Simulation summary

* magnesium manganese boride (MgMnB4) (space group #55): r2SCAN shear modulus 169 GPa, elastic modulus (E) 392 GPa
* Mg2Be4CO4 (space group #139): r2SCAN average volume per atom 8.2 A^3/atom
* AgZn3AuO5 (space group Cm): HSE06 theoretical smallest direct gap 2.63 eV, crystal density 7.33 g/cc, signed distance to the hull of all other phases (positive above) 53 meV atom⁻¹
* Be6Al6C3Se5S4 (space group #1): r2SCAN average volume per atom 16.0 A^3/atom
* nickel platinum chromium oxide (NiPtCr2O6) (space group #146): r²SCAN+U shear modulus 103 GPa, elastic modulus (E) 269 GPa
* PtGeTe (space group #198): HSE06 theoretical smallest direct gap 0.89 eV
* zinc gallium telluride (Zn4Ga2Te5) (space group #141), (103) surface plane: r²SCAN+rVV10 (remark: may be polar) γ_surf 0.57 J/m2
* zinc nitride fluoride (Zn2NF) (space group #33): r2SCAN magnetic moment per atom 0.00 μ_B/atom